Formula, Symmetry, System, Functional, Remark, Result
W-Cr compound W₅Cr, P4/mmm, in the unit cell of V₅Cr, r2SCAN, -, average distance from each atom to its closest neighbor 2.545 Å; avg. 1NN shell distance (W site) 2.655 Å
Al3NPAs, Imm2, +1% uniaxial strain along [010], PET-OMat-S (machine-learned potential), -, "κ_l,avg (300 K) 20.58 W/(m·K); isotopically pure lattice thermal conductivity κ_pure at 300 K, averaged over x, y and z 20.58 W/(m·K)"
NaAcPH, P4/nmm, -, PBEsol, -, ΔH_f -0.80 eV/atom
Rb₂CdF₂Cl₂, I4/mmm, P = 3 GPa, AM05, without LO-TO splitting, highest phonon wavenumber at q = 0 (without LO–TO splitting) 387 cm⁻¹
KNaCdSiS₂Se₂, P1, -, PET-MAD-S 1.6 (machine-learned potential), -, K_0 32 GPa
Cs₂FCl, R3̄m, -, TASK, doubtful, directional harmonic mean hole mass ⟨1/m_h*⟩⁻¹ 3.685 m₀
cadmium mercury beryllium telluride (Cd₃HgBe₂Te₆), P3m1, -, PBEsol, without LO-TO splitting, highest phonon wavenumber at q = 0 (without LO–TO splitting) 471 cm⁻¹
Mg₃ZnSe₂Te₂, R3m, -, TM, -, ΔH_f -0.90 eV/atom